With HSE06 hybrid DFT, we obtain for the yttrium-nitrogen pair (Y(Al)–N(O)) in sapphire (Al₂O₃) (spin-1/2 center with charge 0 and roughly C1 symmetry) a net spin on all the Al atoms of 0.00 electrons, a net spin on all the N atoms of 0.84 electrons, a net spin on all the O atoms of 0.13 electrons and a net spin on all the Y atoms of 0.03 electrons.